Simulation summary

rev-vdW-DF2 gives the reaction Ir(EtCp)(chd)* → Ir(EtCp)* + chd* on Ir(211) precovered with 7.7 NH per nm² (1.82 nm² cell, chd: 1,3-cyclohexadiene) (remark: the barrier may be too high, as the path starts above the reactants' lowest state) an iridium-carbon distance in the activated complex (bond being broken) of 3.10 Å, a TS imaginary mode frequency with a frozen slab (absolute value) of 34 cm⁻¹, a q$_{ads}$(TS), net Bader charge of -0.46 e and a zero-point vibrational energy correction to the forward reaction barrier of -0.07 eV.